Simulation summary

At the r²SCAN+rVV10 level, Zr2CO6 (space group P-1) shows a ρ of 4.30 g/cm3 and an atomisation energy per atom of 7.00 eV/atom. According to r2SCAN, MoRh2Cu (space group I-4m2) has a ΔE$_{f}$ of -0.05 eV/atom. At the r2SCAN level, LaCuTe$_{2}$ (lanthanum copper telluride) (space group P2$_{1}$/c, No. 14) (nonmagnetic calculation) shows a computed energy band gap of 0.91 eV. According to r²SCAN+rVV10, SnC (space group P-3m1) has a V/N of 23.1 Å3/atom.